## gaseous Ti(SiMe3)(OMe)3
PBE0-D3(BJ) results
Ti-Si internuclear separation (center-ligand): 2.571 Å
Ti-O internuclear separation (center-ligand): 1.777 Å
intrinsic atomic orbital charge on the central Ti: 1.25 e
QTAIM atomic charge q(Ti) at the central atom: 1.99 e

## gaseous Ti(SiH3)Cl3⁻, doublet, anion of: trichloro(silyl)titanium
ωB97X-D3(BJ) results
titanium–silicon distance: 2.574 Å
shortest Ti–Cl bond length (central atom to ligand): 2.265 Å
longest center-to-ligand Ti–Cl distance: 2.287 Å
minimum Cl-Ti-Cl angle: 108 °
widest Cl–Ti–Cl angle: 119 °
smallest angle between Ti–Cl and Ti–Si bonds at the same Ti atom: 100 °